First-principles data

[DFT (r2SCAN)] monoclinic Ni2AgCu2Al5 (C2/m, no. 12), +2.4% isotropic strain within the (010) plane: D(E) averaged from about 0.2 eV below to about 0.2 eV above E_F = 0.285 states/eV per atom, avg. in-plane stress (+ = tension) = 5.226 GPa
[r2SCAN+D3(BJ)] Ga2S2Te (R-3m), -3% biaxial strain in the (0001) plane: unit cell dimension a = 3.534 Å, lattice constant c = 28.56 Å, ρ = 5.341 g/cm3, mean NN distance = 2.451 Å, d_min(Ga–first shell) = 2.330 Å, maximum distance from Ga to its first-shell neighbors = 2.330 Å